According to r2SCAN+D3(BJ)-ATM, neutral antisite copper on the aluminum sublattice (next to 10 Al and 2 Cu) in CuAl₇ (Fm3̄m) (Al-rich limit, 64-atom supercell) has a ΔEf of 0.03 eV.
According to PET-OMat-S (machine-learned potential), the neutral strontium vacancy (10-fold site) in Ba₂Sr₂Pd (P4/mmm) (30-atom supercell, elemental reference states) has a ΔEf of 1.38 eV.